Simulation summary

Si vacancy with added 3 H near the interface of SiO2 on the polar faces of 4H-SiC, 0.7 Å into the 4H-SiC from interface 1, the Si face, (0001), of 4H-SiC against SiO2 by r2SCAN (remark: one site in one model; the defect moves or rebonds away from this site; includes a wider rearrangement of the stack; not checked against measurements) → passivation energy gain relative to 3 free H atoms (positive = bound), for charge +1 both with and without the added atoms 9.61 eV, passivation energy gain relative to 3 free H atoms (positive = bound), for charge 0 both with and without the added atoms 11.71 eV, binding energy (positive if bound) relative to 3 free H atoms (Fermi level at the VBM of 4H-SiC) 9.24 eV, binding energy (positive if bound) relative to 3 free H atoms (Fermi level at mid-gap of 4H-SiC) 11.21 eV